1. K3EuF7 [Cm]: r²SCAN shifted to the HSE06 gap long-wavelength refractive index 1.69, clamped-ion dielectric permittivity ε(∞) 2.87, 589 nm refractive index 1.51, double refraction at long wavelengths 0.110, birefringence at a wavelength of 589 nm 0.698, absorption threshold for vertical transitions at α = 1 μm⁻¹ 1.22 eV
2. Sc5Hf2Zr4 [C2/m]: DFT (r2SCAN) theoretical band gap in the presence of spin-orbit coupling 0.00 eV
3. NpBi$_{2}$CaO$_{8}$ [Cmmm]: DFT (r2SCAN) size of the spin moment per neptunium atom with spin-orbit interaction included 0.97 μ_B, total spin magnetic moment with spin-orbit coupling 1.15 μB per formula unit
4. Ta$_{2}$C [P-31m]: DFT (r2SCAN) E$_{form}$ -0.64 eV/atom [lab value: Ta2C (P-3m1): formation enthalpy -197.5 kJ/mol (298 K)]
5. La6IrAg5 [Cmmm]: DFT (r2SCAN) elastic constant C$_{44}$ 14.2 GPa, elastic constant C$_{55}$ 13.9 GPa, elastic constant C$_{66}$ 12.2 GPa
6. Ag$_{2}$CaSbS$_{4}$ [I-4m2]: DFT (r2SCAN) mean Bader basin volume V$_{Bader}$ of Ag 18.8 Å^3, mean Bader basin volume V$_{Bader}$ of Ca 12.5 Å^3, mean Bader basin volume V$_{Bader}$ of Sb 19.0 Å^3, mean Bader basin volume V$_{Bader}$ of S 24.7 Å^3
7. In$_{5}$CuNiLa [Imm2]: DFT (r2SCAN) E$_{form}$ -0.34 eV/atom
8. Ga$_{10}$NiY$_{3}$ [Pmmm]: DFT (r2SCAN) number of 4p electrons per gallium atom in filled states 2.3, mean energy of the filled gallium 4p states measured from the Fermi level -3.66 eV
9. Sc$_{8}$Te [P-62m]: DFT (r2SCAN) resistivity–mean free path product along the worst axis 62.4 ×10⁻¹⁶ Ω m²
10. HfNi$_{2}$Te$_{3}$ [P2$_{1}$/m]: r²SCAN+rVV10 magnetization 0.065 T, spin polarization P at the Fermi energy -45 %
11. ThCr2Si2-type Ni$_{2}$PrAs$_{2}$: DFT (r2SCAN) ratio of absorption cross-section to particle volume for a small sphere suspended in water at wavelengths of 400 to 700 nm 20 μm²/μm³, ratio of absorption cross-section to particle volume for a small sphere suspended in water at wavelengths of 700 to 1350 nm 5.7 μm²/μm³
12. C13H14CuN4O2S [P-1]: r²SCAN+rVV10 main component V$_{zz}$ of the EFG tensor at Cu 5.57 ×10²¹ V/m², Cu-site field-gradient asymmetry parameter 0.29, abs(C$_{Q}$) for Cu 29.6 MHz, maximum copper nuclear quadrupole resonance (NQR) frequency 15.0 MHz, main component V$_{zz}$ of the EFG tensor at S 19.8 ×10²¹ V/m², S-site field-gradient asymmetry parameter 0.26